cyclo[C(CH3)N(CH3)SiHN(CH3)]* → cyclo[C(CH3)N(CH3)SiN(CH3)]* + H* on Ni(111) by r2SCAN+rVV10//rev-vdW-DF2 (remark: the same calculation in rev-vdW-DF2 missed its lab check; the barrier may be far too high, as the top wasn't joined to the reactant; no saddle, as the path falls straight to the products) -> energy of the proposed path's top above the adsorbed reactant 0.30 eV
H2* → 2 H* on Rh(111) with 2.5 nm⁻² of preadsorbed MeCp, 1.57 nm² cell by RPBE//rev-vdW-DF2 (remark: an adsorbed state may be short-lived; only a state on top of the layer, and a chemisorbed one may have been missed; it may split as it lands; no saddle, as the path falls straight to the products) -> energy of the proposed path's top above the adsorbed reactant 0.35 eV
Si2H6* → 2SiH3* step on Si-terminated CoSi2(111) + 9.9 Cl/nm², 1.12 nm² cell by RPBE//rev-vdW-DF2 (remark: the surface itself rearranges; the layer has a lower arrangement that the search missed; the layer rearranges into a higher form than its reference, and a lower one may exist; may include a further rebuilding of the surface; no saddle, and the path may rise further; the reactant is unbound in this method, so this means little) -> energy of the proposed path's top above the adsorbed reactant 4.89 eV
reaction Hf(NH2)CpCl2* → Hf(HCl)Cp(NH)Cl* on Hf/N-terminated HfN(100) by RPBE//rev-vdW-DF2 (remark: probably too high; no saddle, and the path may rise further; the top lies below the separated reactants or products) -> energy of the proposed path's top above the adsorbed reactant 2.55 eV
bond scission RuCl2(CO)3* → RuCl(CO)3* + Cl* on Ru/Si-terminated CsCl-structure RuSi(110) bearing 16.5 Ru per nm², 0.97 nm² cell by RPBE//rev-vdW-DF2 (remark: the program warned about an electronic state; an adsorbed state may be short-lived; it may split as it lands; no saddle, as the path falls straight to the products; further bonds break past the saddle) -> energy of the proposed path's top above the adsorbed reactant 0.07 eV
O3* dissociation to O2* + O* on CO/Ir(111) with 7.8 CO species/nm², 1.03 nm² cell by RPBE//rev-vdW-DF2 (remark: the layer rearranges into a higher form than its reference, and a lower one may exist; an adsorbed state may be short-lived; it may split as it lands; no saddle, as the path falls straight to the products) -> energy of the proposed path's top above the adsorbed reactant 0.02 eV
reaction Ru(chd)(CO)3* → Ru(cyclo[CH2CHCHCHCHCH])(CO)3* + H* on Al-terminated RuAl(100) precovered with 4.3 C2H5 per nm², 1.61 nm² cell, chd: 1,3-cyclohexadiene by RPBE//rev-vdW-DF2 (remark: the barrier may be too high, as the path starts above the reactants' lowest state; no saddle was found on the path; the reactant is unbound in this method, so this means little) -> energy of the proposed path's top above the adsorbed reactant 3.82 eV
SiHCH3(ads) → SiCH3(ads) + H(ads) on NiSi(010) (Ni/Si termination, b < a < c) by RPBE//rev-vdW-DF2 (remark: no saddle was found on the path) -> energy of the proposed path's top above the adsorbed reactant 0.15 eV
AlH3Cl(a) → AlH2Cl(a) + H(a) on the Mo(110) facet by r2SCAN+rVV10//rev-vdW-DF2 (remark: the same calculation in rev-vdW-DF2 missed its lab check; a bond is so stretched that an adsorbate may be little more than its pieces; the path may not begin at the reactant's pose; no saddle was found on the path) -> energy of the proposed path's top above the adsorbed reactant 0.05 eV
bond scission in adsorbed SiFI3 yielding SiFI2* + I* on the Si/Ti-terminated (131) plane of the C54 polymorph of TiSi2 (Miller indices for a < b < c) by rev-vdW-DF2 (remark: this method missed its lab check; an adsorbate has partly split; close to its periodic image, so may depend on the cell's size; it probably has a faster way to split; no saddle, as the path falls straight to the products; the top lies below the separated reactants or products) -> energy of the proposed path's top above the adsorbed reactant -0.09 eV
reaction Al(CH3CH(CH2)CH3)2(CH3)* → Al(CH3CH(CH2)CH3)(CH3)* + CH3CH(CH2)CH3* on Al-terminated D023-ZrAl3(110) by r2SCAN+rVV10//rev-vdW-DF2 (remark: the same calculation in rev-vdW-DF2 missed its lab check; no saddle, as the path falls straight to the products) -> energy of the proposed path's top above the adsorbed reactant 0.21 eV, energy of the proposed path's top relative to the gas-phase reactant -1.41 eV
OOH(a) → OH(a) + O(a) on the Pt(111) facet by r2SCAN+rVV10//rev-vdW-DF2 (remark: the same calculation in rev-vdW-DF2 missed its lab check; no saddle was found on the path; the top lies below the separated reactants or products) -> energy of the proposed path's top above the adsorbed reactant -0.01 eV
reaction Al(CH3CH(CH2)CH3)3* → Al(CH3CH(CH2)CH3)2* + CH3CH(CH2)CH3* on Al-terminated θ-CuAl2(001) precovered with 1.1 iPr-amd per nm², 1.83 nm² cell, iPr-amd: N,N'-diisopropylacetamidinate by RPBE//rev-vdW-DF2 (remark: an adsorbed state may be short-lived; the layer rearranges into a higher form than its reference, and a lower one may exist; the barrier may be far too high, as the top wasn't joined to the reactant; no saddle, as the path falls straight to the products; the reactant is unbound in this method, so this means little) -> energy of the proposed path's top above the adsorbed reactant 1.39 eV